DFT results

## Rh3Tl4In2 in I4/mcm
r2SCAN results
bulk modulus B0: 79 GPa

## MgIr2Se4 in Fd-3m
r2SCAN results
bulk modulus B0: 96 GPa

## WNiSi in P-62m
r2SCAN results
bulk modulus B0: 264 GPa

## YTh2HO5 in P3m1
r2SCAN results
bulk modulus B0: 172 GPa

## Ag2LaLuS4 in P-1
r2SCAN results
bulk modulus B0: 53 GPa

## Cr5RuB4 in P4/m
PBE results
bulk modulus B0: 303 GPa

## TaF5 in I4/mmm
r2SCAN+rVV10 results
bulk modulus B0: 28 GPa

## BaAg2SiTe4 in I222
r2SCAN+rVV10 results
bulk modulus B0: 32 GPa

## MgPd2Al2 in P-3m1
r2SCAN results
bulk modulus B0: 115 GPa

## KPrP4O12 in P21
r2SCAN results
bulk modulus B0: 47 GPa

## Gd2ThO2S3 in I4mm
r2SCAN results
bulk modulus B0: 95 GPa

## UPt2In7 in I4/mmm
r2SCAN results
bulk modulus B0: 88 GPa

## Ba2InGaO5 in Imma
r2SCAN results
bulk modulus B0: 111 GPa

## Zr2Al4C5 in R-3m
r2SCAN results
bulk modulus B0: 193 GPa

## ThCN in C2/m
r2SCAN results
bulk modulus B0: 107 GPa

## CuGaGeS4 in I-4
r2SCAN results
bulk modulus B0: 51 GPa

## Ta4GaC3 in P63/mmc, nonmagnetic calculation
r2SCAN results
bulk modulus B0: 254 GPa

## Pd6Sn2Ge in P-62m, nonmagnetic calculation
r2SCAN results
bulk modulus B0: 151 GPa

## MgAg5Ga3 in R-3c
PBE results
bulk modulus B0: 73 GPa

## LiS4 in C2
r2SCAN results
bulk modulus B0: 12 GPa

## rock-salt TlCl
r2SCAN+rVV10 results
bulk modulus B0: 25 GPa
experiment: TlCl (Pm-3m): bulk modulus = 23.5 GPa

## Lu3NiPd2In3 in P-62m
r2SCAN results
bulk modulus B0: 101 GPa

## GaTeCl in Pnnm
r2SCAN+rVV10 results
bulk modulus B0: 22 GPa

## RbNaPtC2 in P21/m
r2SCAN+rVV10 results
bulk modulus B0: 46 GPa

## EuGa2 in Immm
r2SCAN results
bulk modulus B0: 48 GPa

## Pr3Ni4Ge4 in Immm
PBE results
bulk modulus B0: 100 GPa

## CrReO4F2 in P1
r2SCAN+U results
bulk modulus B0: 40 GPa

## Mn7Ga in Im-3m
r2SCAN results
bulk modulus B0: 83 GPa

## NaRuSb in P4/nmm, nonmagnetic calculation
r2SCAN results
bulk modulus B0: 49 GPa

## VCrB4 in R3m
r2SCAN results
bulk modulus B0: 262 GPa

## BaTi2SnO6 in I4mm
r2SCAN results
bulk modulus B0: 64 GPa

## Sc2NiSi2 in C2/m
r2SCAN results
bulk modulus B0: 125 GPa